{"compound": "MgZn5SSe5", "space_group": "Pm", "method": "hybrid DFT (HSE06)", "lattice constant a [Å]": 6.978, "lattice constant b [Å]": 4.019, "lattice constant c [Å]": 9.859, "density [g/cm³]": 4.673, "mean distance to the nearest neighbour [Å]": 2.439, "β of the conventional cell [°]": 90.04}
{"compound": "Pd2Au3In8", "space_group": "Cmmm, orthorhombic", "method": "PET-OMat-S (machine-learned potential)", "volume [Å³ per atom]": 22.7}
{"compound": "WTi2VC4", "system": "(11-20)-oriented slab, ca. 8 Å thick, outermost titanium exchanged for hafnium", "method": "SOGGA", "density of states within about 0.2 eV of the Fermi level [states/eV per atom]": 0.370}
{"compound": "Ag3Cu", "space_group": "P4/nmm", "method": "DFT-PBEsol", "density of states within about 0.2 eV of the Fermi level [states/eV per atom]": 0.287}
{"compound": "aluminium sulfide", "system": "2D sheet", "method": "hybrid DFT (HSE06)", "computed widest gap near the Fermi level [eV]": 4.184, "computed gap between filled and empty levels [eV]": 4.184}
{"compound": "B2 VRu", "space_group": "Pm-3m", "method": "EV93", "density of states within about 0.4 eV of the Fermi level [states/eV per atom]": 1.666}
{"compound": "NbMo5PtAg", "space_group": "Pmm2, orthorhombic", "system": "neutral Mo on the Nb site, 32-atom simulation cell", "method": "SOGGA11", "density of states within about 0.4 eV of the Fermi level [states/eV per atom]": 0.995}
{"compound": "Rh3CuGa4", "space_group": "I4/mmm, tetragonal", "system": "(100) slab, thickness t = 4.0 Å", "method": "DFT-PBEsol", "surface energy [J/m²]": 1.53}